crystal  system  functional  remark  result
Co_4 cluster on the bare buckled-dimer Si(100) surface in its p(2×2) cell  most stable configuration found, no reaction with the surface  HSE06+D3(BJ)//r²SCAN+rVV10  the same calculation in r2SCAN+rVV10 missed its lab check; an atom lies within the surface; the intact adatom is only metastable; rests on an intact structure that is metastable against reacting with the surface; its magnetic state differs between methods; the flat form isn't level  cluster binding energy per atom vs. separated adatoms on the surface (positive = bound) 1.00 eV
Nb5 cluster adsorbed on clean RuAl(110)  most stable configuration found, no reaction with the surface  RPBE  the same calculation in r2SCAN+rVV10 missed its lab check  cluster binding energy per atom vs. separated adatoms on the surface (positive = bound) 0.04 eV; reaction energy for cluster(N) → cluster(N−1) + isolated adatom, all adsorbed 0.23 eV; energy per atom relative to the bulk metal 0.47 eV; per-atom atomisation energy of the adsorbed cluster into gas-phase atoms, leaving the clean slab 5.92 eV; E_3 + E_2 − E_N (adsorbed clusters, N the total number of atoms) 0.85 eV
Pt_3/C54-TiSi2(001) (bare)  minimum-energy geometry found, adsorbate–surface reaction allowed  r²SCAN+rVV10  this method missed its lab check; may include a change of the surface itself; it reacts with the surface, and a lower structure may well be missing; the thin slab distorts; the surface is metastable, as it has a lower form  cluster binding energy per atom vs. separated adatoms on the surface (positive = bound) 0.44 eV; energy per atom relative to the bulk metal -1.20 eV; per-atom atomisation energy of the adsorbed cluster into gas-phase atoms, leaving the clean slab 7.31 eV